First-principles data

crystal	space group	system	functional	remark	result
Bi adsorbed on free-standing monolayer 1T-SnSe2	-	-	HSE06 hybrid DFT	depends on the cell's size; not checked against measurements	E_f(q = 0), referenced to bulk Bi 0.85 eV
GaN	-	Ga-on-N antisite (GaN), charge 0, spin 1, about C3v symmetry, nucleus: N with 4 Ga at 1.93 to 1.97 Å, 3.25 Å from the atom with the most spin, mean of 6 alike	DD-PBE0 on HSE06 geometries	-	a_iso(¹⁴N) 10.3 MHz; dipolar hyperfine coupling T of ¹⁴N (A∥ = A_iso + 2T) 1.83 MHz; ¹⁴N nuclear quadrupole coupling constant 0.39 MHz; net unpaired spin inside the atomic Voronoi polyhedron 0.074 electrons
reactant complex of the gas-phase reaction CoCp(CO) + SiF(OH)(OSiH3)2 → CoH(OSiF(OSiH3)2)Cp(CO)	-	triplet; second reactant: a molecular model of a silanol beside a fluoride; surface modeled: silica	ωB97M-V//ωB97X-D3(BJ)	not checked against measurements	H(298 K) − ΣH(free reactants, 298 K) -44.9 kJ/mol
otherwise H-covered Si(001)-2×1	-	reaction SiCl4(g) → SiCl3* + Cl* (dissociative adsorption; SiCl3 goes to the Ge atom and Cl to the Si atom) at the two atoms of one dimer (bare Si and bare Ge), 2.36 nm² cell	transition-state theory on ωB97M-V//r2SCAN+rVV10	r2SCAN+rVV10 missed its lab check on barriers	log₁₀ of the rate of crossing the barrier from the gas, per free site, in s⁻¹, at p = 1 Torr and T = 400 °C 1.7; log₁₀ of the rate of crossing the barrier from the gas, per free site, in s⁻¹, at p = 1 Torr and T = 600 °C 1.7; log₁₀ of the rate of crossing the barrier from the gas, per free site, in s⁻¹, at p = 1 Torr and T = 800 °C 1.8; log₁₀ of the rate of crossing the barrier from the gas, per free site, in s⁻¹, at p = 1 Torr and T = 1000 °C 1.8; lg(k/s⁻¹), adsorbed state → TS, at 400 °C 8.9; lg(k/s⁻¹), adsorbed state → TS, at 600 °C 9.6
bare W(110)	-	reaction C4H11OSi* + H2O → SiMe3(OMe) + OH* at a full inhibitor layer of methoxytrimethylsilane (bound by SiMe3(OMe) → SiC4H11O* + ½ H2; 2.7 per nm²), 1.48 nm² cell, gas at 10 Pa	transition-state theory on rev-vdW-DF2//r2SCAN+rVV10	r2SCAN+rVV10 missed its lab check on layers' densities and losses; some of the layer's molecules broke further as it was packed	Arrhenius E_a of the reaction from the adsorbed state at 250 °C 0.48 eV; log10 k_fwd (k_fwd in s⁻¹, adsorbed reactant) at 250 °C 6.5; log10(k_−1/s⁻¹) for the reverse step at 250 °C 2.1; log10 of the reactive sticking coefficient at 250 °C -7.1
gas-phase reaction GaMe3(SMe2) → GaMe3 + Me2S	-	-	ωB97M-V//PBE0-D3(BJ)	this method missed its lab check	bond-breaking enthalpy at 298 K 53.6 kJ/mol; reaction Gibbs free energy at 298 K and 1 bar 8 kJ/mol; reaction Gibbs free energy at 500 K and 1 bar -23 kJ/mol; reaction Gibbs free energy at 700 K and 1 bar -52 kJ/mol
RhH(CO)4 + HI → RhI(CO)4 + H2 (gas-phase protonolysis)	-	-	ωB97X-D3(BJ)	-	d(Rh–I) of the new bond in the first product 2.66 Å; Mayer bond order of the first product's new rhodium–iodine bond 0.89; Hirshfeld stockholder charge on the first product's rhodium atom 0.19 e; distance between the two newly bonded H atoms in the second product 0.76 Å; Mayer bond order of the newly formed hydrogen–hydrogen bond in the second product 1.00
alpha-quartz SiO2	P3221	P on Si's site next to S on O's site, charge +1, atom: P with 3 O at 1.53 to 1.55 Å and 1 S at 2.00 Å, part of the defect	HSE06 ΔSCF on r2SCAN geometries	such values missed their lab check, which had only other elements	P 2p BE shift referenced to the phosphorus-on-silicon defect with charge +1 -0.82 eV
amorphous phase of InGaZnO4 (3 K/ps quench)	-	O atom (bonded to 2 Ga and 1 Zn; to 1 In, 2 Ga and 1 Zn without the defect; 2.46 Å from the defect) at an O vacancy (charge 0; the missing O was bonded to 2 Ga and 2 Zn; nearest metals Ga at 1.5 Å, Zn at 1.8 Å, Zn at 1.9 Å, Ga at 2.4 Å and Zn at 3.5 Å)	LAK on r2SCAN geometries	such values missed their lab check; a learned potential made the glass	¹⁷O quadrupolar coupling constant C_Q 4.67 MHz
the reaction cyclo[CH2CH2CH2CH2CH2]* → cyclo[CH2CH2CH2CH2CH]* + H* on Al-terminated θ-CuAl2(001)	-	-	rev-vdW-DF2	not checked against measurements	reaction energy with each species adsorbed separately 0.27 eV
gas-phase ion-pair formation e⁻ + SiF4(py) → SiF3(py)⁺ + F⁻ + e⁻	-	py: pyridine	r2SCAN-D4//ωB97X-D3(BJ)	not checked against measurements	E_th (thermochemical, 0 K) 8.19 eV
gas-phase reaction CO2 → CO + O	-	-	a collision-limit estimate on r2SCAN-D4//PBE0-D3(BJ) with Lindemann falloff	not checked against measurements; the products need a change of spin	upper-limit log10 k (k in s⁻¹) at 300 °C with 100 Pa of N2 as bath gas -41.0
the reaction CH2CCHC* → CHCCHC* + H* on Co(0001)	-	-	harmonic transition-state theory on rev-vdW-DF2	this method missed its lab check on barriers	log10 k_f(200 °C) in s⁻¹ 10.1; log10 k_f(300 °C) in s⁻¹ 10.7; log10 k_f(400 °C) in s⁻¹ 11.0; 300 °C reverse rate constant per site at unit coverages, log10(k/s⁻¹) 5.8
CH2OH* → CH2* + OH* reaction on nickel-terminated δ-Ni2Si(100) (axes b < a < c)	-	-	r2SCAN+rVV10//rev-vdW-DF2	not checked against measurements	reaction energy with each species adsorbed separately -0.82 eV
amorphous Al2O3 with 7.2 OH per nm²	-	reaction Ru(dmbd)(CO)3 → Ru(dmbd)(CO)2* + CO (Ru(dmbd)(CO)3 = tricarbonyl(2,3-dimethylbutadiene)ruthenium), 1.11 nm² cell	r2SCAN+rVV10	one patch of a glass that a learned potential made; the slab has a lower form	Bader net atomic charge of the reacting O at the saddle point -1.36 e; Bader net atomic charge of the reacting Ru at the saddle point 0.85 e; Bader net atomic charge of the reacting C at the saddle point 1.15 e
reaction Ti(Cp)* + H* → Ti* + CpH* on Al-terminated γ-TiAl(110)	-	-	RPBE//rev-vdW-DF2	only an estimate, as no saddle converged	activation energy relative to the separately adsorbed reactants 2.74 eV
gas-phase dissociative electron attachment e⁻ + La(iPr-fmd)2 → La(iPr-fmd)⁻ + iPr-fmd	-	iPr-fmd: N,N'-diisopropylformamidinato	PBE0-D3(BJ)//ωB97X-D3(BJ)	not checked against measurements	E_th (thermochemical, 0 K) 4.32 eV
Mo(CO)6 on O-precovered Ir(111) (quarter monolayer, fcc hollows, 2×2 periodicity)	-	coverage 0.98 per nm², intact	r2SCAN+rVV10	not checked against measurements; partly dissociated, with a bond stretched by over 18%; at best metastable, as a reacted form is lower in r2SCAN+rVV10; a bond of the surface opens	E_ad (negative values indicate attraction to the surface) -1.97 eV
O2 group replacing one S atom in a suspended 1T-HfS2 monolayer	-	-	HSE06 hybrid DFT	depends on the cell's size; one charge is never the lowest in HSE06 (negative U); such values missed their lab check	ε(0/-) − E_v 2.45 eV; E_c − ε(0/-) -0.26 eV; (0/-1) charge transition level relative to the vacuum level -4.61 eV
single gas-phase pair of neutral Lu and Pt atoms	-	lowest electronic state found, classical scattering by the repulsive part of the potential, Lu striking Pt at rest, by laboratory energy	scalar-relativistic r2SCAN	not checked against measurements	nuclear stopping cross section per target atom at a projectile energy of 190 eV 484 eV Å²; nuclear stopping cross section per target atom at a projectile energy of 569 eV 992 eV Å²; nuclear stopping cross section per target atom at a projectile energy of 1897 eV 2020 eV Å²; nuclear stopping cross section per target atom at a projectile energy of 5691 eV 3610 eV Å²
epsilon1-Cu3Ge	-	(011) top surface, current along [100], single crystal with fully diffuse surfaces, with the a axis shorter than b	r2SCAN + a Boltzmann size-effect model	not checked against measurements; its bulk resistivity comes from a calculation that missed its lab check	ρ(295 K) of a square wire, w = h = 5 nm 20.5 μΩ·cm; ρ(295 K) of a square wire, w = h = 10 nm 13.3 μΩ·cm; ρ(295 K) of a square wire, w = h = 20 nm 9.57 μΩ·cm
dimerized Si(100)-(2×1) surface saturated with one H atom per dimer atom	-	reaction PCl3 → PCl2* + Cl*, 1.18 nm² cell	ωB97M-V//r2SCAN+rVV10	not checked against measurements	E(adsorbed products) − E(separated reactants), with the surface annealed -1.11 eV
WSi2	I4/mmm	free-standing 2.27 nm thick (110) film, 10 atomic layers, 300 K, current along [1-1-1]	PBEsol + non-self-consistent spin-orbit coupling on rescaled r2SCAN geometries	not checked against measurements	conductance per unit width in the ballistic limit 8.10 G₀/nm; Sharvin conductance per unit area 0.277 ×10¹⁵ S/m²; area-normalized ballistic conductance relative to bulk 1.69; (σ/τ)/(σ/τ)_bulk at equal constant τ 0.796
reaction dmpd* + O* → CH3C(CH2)CHC(CH2)CH2* + OH* on Ru(10-15)	-	dmpd: 2,4-dimethylpentadienyl	optB88-vdW//rev-vdW-DF2	the same calculation in rev-vdW-DF2 missed its lab check	activation energy relative to the separately adsorbed reactants 1.83 eV